Simulation summary

Calculations on Ni3Na2Se4 [Fmmm, orthorhombic] with r²SCAN yield a distance to the next valence band of 0.55 eV. Calculations on Rb3Nd2TbS6 [C2/m] with r2SCAN+rVV10 yield a distance to the next valence band of 0.00 eV. With r2SCAN+rVV10, we obtain for CdN2H6I2 [C2/m, monoclinic] a distance to the next valence band of 0.00 eV. Calculations on ScBeCsSe3 [Cmcm, orthorhombic] with r2SCAN+rVV10 yield a distance to the next valence band of 0.16 eV.